orthorhombic MgZn2S3 (Imm2, no. 44) by r²SCAN+rVV10 => bulk modulus 74 GPa
tetragonal MgCdZn2Te4 (110) (I-4, no. 82) by r²SCAN+rVV10 => surface energy 0.4 J/m²
orthorhombic Ca3Zn3Ga2 (Cmcm, no. 63) by r2SCAN => volume 22 Å³ per atom
cubic Sc2N (Fd-3m, no. 227), spin-orbit: if heavy by r²SCAN with the coupling to phonons => Sommerfeld coefficient γ in r2SCAN, with any correction for spin-orbit coupling 6.86 mJ/(mol K²)
orthorhombic YAuIn2 (Cmcm, no. 63) by r2SCAN => bulk modulus 84 GPa
tetragonal BaRh2B2 (I4/mmm, no. 139) by r2SCAN => phonon-limited resistivity at 300 K along the best direction 20.13 μΩ cm
orthorhombic AlTi2O5 (Cmcm, no. 63) by HSE06 => calculated band gap 1.6 eV
monoclinic NaGaW2O8 (C2/c, no. 15), temperature: 900, bands: hse06, carriers: electrons, doping: 19 by strained cells' levels (r²SCAN, without spin-orbit coupling) => electrons' deformation potential 1.5 eV
MnAl2O4 spinel (Fd-3m) by Boltzmann equation in r²SCAN+U (remark: without scattering by spins) => ratio of the best direction's lattice thermal conductivity to the worst's at 300 K by the Boltzmann equation in r2SCAN+U 1.00, lattice thermal conductivity in r2SCAN+U at 300 K in the worst direction 18.74 W/(m K), mean lattice thermal conductivity at 300 K by the Boltzmann equation in r2SCAN+U 18.74 W/(m K)
ilmenite-type CuVO3 (R-3, no. 148) by BSE on r²SCAN => linear dichroism of the O K edge 1.29 Mb, depth of the O K edge's first peak under the conduction band by the Bethe-Salpeter equation 0.5 eV
trigonal Ti6OF (P-31c, no. 163) by r2SCAN => volume 14 Å³ per atom
sulvanite-type Cu3NbTe4 by DD-RSH-CAM with spin-orbit coupling => calculated band gap 1.5 eV
monoclinic Na3BaGe3 (C2/m, no. 12), spin-orbit: if heavy by isotropic Eliashberg theory in r²SCAN => superconducting temperature by isotropic Eliashberg theory in r2SCAN, with any correction for spin-orbit coupling 0.0 K
orthorhombic Y2GeP (Cmcm, no. 63) by r2SCAN => volume 23 Å³ per atom
monoclinic HgBe2Te3 (Cc, no. 9) by derived from AMSET without the carriers' screening of phonons (r²SCAN's bands fitted to HSE06's, with spin-orbit coupling), and from the phonons' Boltzmann equation (r²SCAN) => peak figure of merit with holes at 900 K for the lattice scaled from 300 K 0.91
tetragonal Nb2B (I4/m, no. 87) by r2SCAN => energy of formation -0.5 eV per atom
AgTaWO6 (R3) by at 0 K, r²SCAN+rVV10 => largest clamped Pockels coefficient r 62.91 pm/V, largest clamped n³r 876.9 pm/V, clamped n³r over the permittivity along the field in the best direction 14.90 pm/V
Cu9In11Se20 (I-4) by r²SCAN+rVV10, without spin-orbit coupling, averaged at 300 K, over all directions => mean hole mass 2.22 mₑ
rhombohedral Ba3Ru2O9 (R-3c, no. 167) by r2SCAN => bulk modulus 78 GPa
monoclinic InGaAl2O6 (C2/c, no. 15) by r2SCAN => net moment 0.0 μB per atom
Tl3AsSe3 (R3m), (11-23) surface by r²SCAN+rVV10 => surface energy 0.3 J/m²
trigonal Zr3Tc2Pd (P-3m1, no. 164) by r2SCAN => density 8.93 g/cm³, energy above competing phases 55 meV/atom, cohesive energy 6.14 eV/atom, states at Fermi level 0.57 per eV per atom
antiperovskite potassium auride oxide (211) by r2SCAN => surface energy 0.3 J/m²
tetragonal LaInO (P4/nmm, no. 129), temperature: 300 by Boltzmann equation in r²SCAN (remark: without scattering by electrons; metallic, and in good metals electrons carry most of the heat; the lattice part leaves out scattering by electrons, so may be too high) => mean lattice thermal conductivity at 300 K by the Boltzmann equation in r2SCAN 2.18 W/(m K), lattice thermal conductivity in its worst direction at 300 K by the Boltzmann equation in r2SCAN 0.88 W/(m K), ratio of the best direction's lattice thermal conductivity to the worst's at 300 K by the Boltzmann equation in r2SCAN 3.20